Computed values

crystal	system	theory	theoretical bandgap [eV]
CF4 phase II	at 1.5 GPa	DD-PBE0	17.3